Within PBE, tetragonal Tc2CsP2 in I4/mmm, tetragonal is found to have a formation energy of -0.41 eV/atom.
tetragonal Ni2RbP2 in I4/mmm, tetragonal was studied in PBE, where its formation energy equals -0.51 eV/atom.
tetragonal Ga5NiPa in P4/mmm, tetragonal was studied in r2SCAN, where its formation energy equals -0.43 eV/atom.
Within r2SCAN, tetragonal CaSiP2 in I-42d, tetragonal is found to have a formation energy of -0.80 eV/atom.
CsCuHfBr6 in P1 was studied in r2SCAN+rVV10, where its formation energy equals -1.46 eV/atom.
SrLa2Ir3Sn3 in Amm2 was studied in PBE, where its formation energy equals -0.69 eV/atom.
Within r2SCAN, YPt2 in P63/mmc is found to have a formation energy of -1.12 eV/atom.
tetragonal V4ScDy3O16 in P-4m2, tetragonal was studied in PBEsol, where its formation energy equals -3.05 eV/atom.
Within r2SCAN+rVV10, triclinic WSeBr in P-1, triclinic is found to have a formation energy of -0.48 eV/atom.
Within r2SCAN, orthorhombic zinc monosulfide in Pnma, orthorhombic is found to have a formation energy of -0.86 eV/atom. Experiment gives ZnS (sphalerite, F-43m) a formation enthalpy of -206 kJ/mol (298 K).
Within HSE06+D3, tetragonal cadmium gallium sulfide in I-4, tetragonal is found to have a formation energy of -0.83 eV/atom.
Within r2SCAN, monoclinic TaAg3Ca2O6 in C2/m, monoclinic is found to have a formation energy of -2.15 eV/atom.
hexagonal NeArAs4O6 in P6/mmm, hexagonal was studied in vdW-DF3-opt2, where its formation energy equals -0.97 eV/atom.
Within PBE, rock-salt LaTe in Fm-3m is found to have a formation energy of -1.59 eV/atom. Experiment gives it a formation enthalpy of -279.2 kJ/mol (298 K, Knudsen effusion mass spectrometry).
Within PBE, tetragonal Nb4La in P4/nmm, tetragonal (ISPIN = 1) is found to have a formation energy of 0.12 eV/atom.
Within r2SCAN+rVV10, rhombohedral TaInHg2O6 in R-3, rhombohedral is found to have a formation energy of -1.74 eV/atom.